DFT results

| compound | system | method | remark | ³¹P Fermi contact hyperfine constant [MHz] | axial hyperfine parameter b of phosphorus-31 (with A∥ = a + 2b) [MHz] |
|---|---|---|---|---|---|
| indium monophosphide | substitutional Ga on the P site, charge 0, spin 1, about C3v symmetry, nucleus: P with 4 In at 2.56 to 2.57 Å, 4.18 Å from the atom with the most spin, mean of 6 alike | HSE06 hybrid DFT | the ground state is unsure; the isotropic part lacks core polarization | 35.3 | 12.3 |
| gallium monophosphide | substitutional Cu on the Ga site, charge -1, spin 1/2, about C1 symmetry, nucleus: P with 1 Cu at 2.29 Å and 3 Ga at 2.32 to 2.35 Å, 2.29 Å from the atom with the most spin | PBEsol on HSE06 geometries | the isotropic part lacks core polarization; in a test radical the isotropic part was over 25% off the all-electron value | 30.7 | 18.7 |